Computed values

Q: What does PBEsol on HSE06 geometries give for B on N's site next to O on N's site in h-BN in P63/mmc (at the measured lattice, charge 0, spin 1/2, about C1 symmetry, nucleus: B with 1 N at 1.42 Å, 1 O at 1.53 Å and 1 B at 1.55 Å, 1.55 Å from the atom with the most spin)?
A: The isotropic ¹¹B hyperfine coupling a is -7.54 MHz, the axial ¹¹B hyperfine coupling b (A∥ = a + 2b) is 9.65 MHz, the quadrupole coupling eQVzz/h of ¹¹B is -4.36 MHz and the net spin on the atom (in its Voronoi cell) is 0.152 electrons.